Computed values

DFT (r2SCAN) predicts that the rhombohedral HfBaS3 (10-11) surface (R-3) has a surface energy of 0.47 J/m2.
DFT (r2SCAN) gives the orthorhombic TiSc2B5 (010) surface (Cmcm) a surface energy of 2.19 J/m2.
DFT (r2SCAN) predicts that the tetragonal VLiN2 (110) surface (I-42d) has a surface energy of 1.82 J/m2.
DFT (r2SCAN) gives the (111) surface of Co7ZnB4 (Amm2) a surface energy of 2.55 J/m2.
DFT (r2SCAN) predicts that the (111) surface of Zr2Al5Si (C2/m) has a surface energy of 1.70 J/m2.
r2SCAN+rVV10 gives the monoclinic Cs2Te2S (13-1) surface (Cc) a surface energy of 0.29 J/m2.
DFT (r2SCAN) predicts that the tetragonal Al5Ni4Mn7 (001) surface (P4mm) has a surface energy of 1.80 J/m2.
DFT (r2SCAN) gives the trigonal Li8Sb (20-23) surface (P-3m1) a surface energy of 0.54 J/m2.
DFT (r2SCAN) gives the orthorhombic ordered Cd0.5Zn0.5O (210) surface (Pna21) a surface energy of 1.02 J/m2.
r2SCAN+rVV10 predicts that the (10-2) surface of NF3 (P-1) has a surface energy of 0.10 J/m2.
r2SCAN+rVV10 gives the rhombohedral PbRbAt3 (10-17) surface (R3c) (remark: perhaps lowered by a distortion) a surface energy of 0.24 J/m2.
DFT (r2SCAN) predicts that the rhombohedral AlIrSi6 (01-18) surface (R-3m) has a surface energy of 1.38 J/m2.